DFT results

gaseous SiFBr, name: bromofluorosilylene
functional: r2SCAN-D4//ωB97X-D3(BJ)
remark: not checked against measurements
vertical electron affinity: 0.86 eV
adiabatic electron affinity Eea: 1.10 eV
anion vertical detachment energy: 1.30 eV

isolated neutral Si–Au atom pair, most stable electronic state found, E = 0 for the dissociated atoms
functional: scalar-relativistic LDA
remark: not checked against measurements
interaction energy at a separation of 1.2 Å: 46.70 eV
interaction energy at a separation of 1.3 Å: 28.01 eV
interaction energy at a separation of 1.4 Å: 16.08 eV
interaction energy at a separation of 1.5 Å: 8.360 eV
interaction energy at a separation of 1.6 Å: 3.362 eV
interaction energy at a separation of 1.8 Å: -1.854 eV